Q: What does PBE+D3(BJ) give for TaWS4 [Cm]?
A: The energy of formation is -1.07 eV per atom.

Q: What does HSE06@PBE give for a freestanding sheet of Sn₄TeS₃Se₄ [P3m1] (number of layers: 1)?
A: The electron affinity is 5.06 eV.

Task: estimate the DFT (LDA) result for the (111) L12 AuCu₃ surface [Pm3̄m] (6.5 Å slab) (remark: doubtful: the k-mesh, or the interpolation on it, may be too coarse).
Answer: density of states within about 0.2 eV of the Fermi level 0.469 states/eV per atom

Task: estimate the DFT (LDA) result for the (112̄0) HfTaN₂ surface [P6̄m2] (9.0 Å slab).
Answer: mean distance to the nearest neighbour 2.114 Å, distance between the film's outermost nuclei 7.515 Å and shortest distance between two atoms 2.001 Å

Task: estimate the SCAN result for a neutral Si vacancy in NaAlSi [P4/nmm] (under +0.75% of biaxial strain in the (001) plane, 24-atom cell).
Answer: density of states within about 0.4 eV of the Fermi level 0.171 states/eV per atom

Task: estimate the rSCAN result for a sheet of SnSb2Te4 [R-3m] (2 layers).
Answer: calculated band gap 0.45 eV

Q: What does DFT (PBE) give for a (110)-cut slab of AuInSn₂ (thickness ≈ 7 Å, indices referred to the ordered cell, Cu substituted for the outermost In)?
A: The work function is 4.35 eV.

Q: What does DFT (PBEsol) give for ZrGe₂SiO₈ [Pm]?
A: The volume is 9.8 Å³ per atom.

Q: What does PBE+D3(BJ) give for a sheet of SnSSe [Cm] (1 layer) (remark: doubtful)?
A: The electron affinity is 5.20 eV.

Task: estimate the DFT (r2SCAN) result for a neutral N interstitial in ZnAl6 [R-3m] (28-atom cell, Al-rich) (remark: doubtful: it includes the strain energy of another functional's geometry).
Answer: defect formation energy -1.20 eV

Task: estimate the DFT (LDA) result for Al₃InPAs₂Sb [Amm2].
Answer: density of states within about 0.4 eV of the Fermi level 0.384 states/eV per atom

Task: estimate the DFT (PBE) result for the (110) zincblende boron phosphide surface (6.4 Å slab).
Answer: electron affinity 5.14 eV